Computed values

[GGA-PBEsol] InGa2Te3, isolated sheet: VBM depth below vacuum = 5.04 eV
[r²SCAN] CoO8Cl2, Br(Cl) defect in a sheet, 1/6 substitution: VBM depth below vacuum = 7.72 eV
[HSE12] AgGa2AsSe2 [I-4m2], (100) surface, 10.0 Å film: VBM depth below vacuum = 4.70 eV
[r²SCAN] In3GaNAs3 [Cm], (010) surface plane, slab thickness = 4.0 Å: VBM depth below vacuum = 5.59 eV
[HSE] AuCoS2 [P63/mmc], (11-20) surface plane, slab thickness = 8.3 Å: VBM depth below vacuum = 6.20 eV
[PBE0@PBE] SnSSe [P63mc], isolated sheet, N = 2 layers (remark: doubtful): VBM depth below vacuum = 7.25 eV
[HSE] Ag2GeSSe2 [Cmc21], (010) surface plane, slab thickness = 7.1 Å: VBM depth below vacuum = 6.17 eV
[HSE12] Ba2HgAsBi [Cmc21], (100) surface plane, slab thickness = 9.5 Å: VBM depth below vacuum = 3.59 eV